Simulation summary

PBEsol ΔSCF on r2SCAN+rVV10 geometries gives a surface C atom (bonded to 3 H, and to Mo of the adsorbate; 1.0 Å below the adsorbate-free surface's top heavy atom) beside reacted MoF6 (split into CH3F5Mo (with CH3 from the slab, with no bond to the surface) and F (on Si)) on amorphous SiO2 with 2.1 OSiMe3 and 2.1 OH per nm² (coverage 0.69 × 10¹⁴ cm⁻²) (remark: its lab check passed, but had no case like this; one small patch, and a learned potential made the glass; the surface is metastable, as it has a lower form; other products may be lower) a C 1s core-level binding energy (CLBE, from the surface's pre-adsorption vacuum level, aligned to one measured peak) of 289.27 eV.